Simulation summary

InGaZnO4 in the amorphous phase, Zn atom (bonded to 4 O; 3.26 Å from the defect) at an O vacancy holding two H (charge +2; as one H on metal and a hydroxyl; the missing O was bonded to 1 In and 2 Ga; nearest metals Ga at 1.9 Å, Ga at 2.1 Å, In at 2.3 Å, Zn at 2.9 Å and Zn at 3.1 Å)
functional: DFT-r2SCAN
remark: such values missed their lab check; a learned potential made the glass; includes a lasting rearrangement of the glass
QCC C_Q for Zn-67: 23.3 MHz
asymmetry η_Q of the quadrupole coupling tensor: 0.67